Simulation summary

r2SCAN gives Sc substituting for Hf (Sc(Hf)) in Cu3Au-type HfIr3 (1 in 8) a substitution energy of 0.90 eV.
LAK predicts that P substituting for S (site 2 of 3) in Zr2Sn2S5Se3 [Cm] (1 in 10) (remark: doubtful: it includes the strain energy of another functional's geometry) has a substitution energy of 2.79 eV.
r2SCAN gives W substituting for Hf (W(Hf)) in ordered Hf0.5Ti0.5Si2 [F222] (1 in 6) (remark: doubtful: it includes the strain energy of another functional's geometry) a substitution energy of 0.45 eV.
SevenNet-l3i5+D3(BJ) (machine-learned potential) predicts that Br substituting for S (site 2 of 2) in AlPS4 [P222] (1 in 16) has a substitution energy of 0.16 eV.
PBE predicts that C substituting for N (site 4 of 4) in α-Si3N4 [P31c] (1 in 16) (remark: doubtful: it includes the strain energy of another functional's geometry) has a substitution energy of 3.67 eV.
SevenNet-0 (machine-learned potential) gives Mn substituting for Mo (Mn(Mo)) in MoSi2 [Fmmm] (under +0.75% of biaxial strain in the (110) plane, 1 in 9) a substitution energy of 0.82 eV.
PBE+D3(BJ) predicts that Br substituting for Se (Br(Se)) (site 1 of 2) in Sn4S3Se2Te3 [Pm] (1 in 4) has a substitution energy of -0.57 eV.
PET-OMat-S (machine-learned potential) gives Cu substituting for Sn (Cu(Sn)) in Sn3PbSe4 [Pm-3m] (1 in 12) a substitution energy of 1.41 eV.